intermetallic TiV3W4 in Pmmm, no. 47
functional: r²SCAN
bare conduction-electron plasma energy E_p: 6.66 eV
minimum unscreened ħω_p over polarizations: 5.94 eV
lowest plasmon excitation energy: 16.11 eV
percentage of solar radiation absorbed by an opaque slab: 35 %
VLT (10 nm film): 19 %
energy width ΔE of the hyperbolic window: 0.00 eV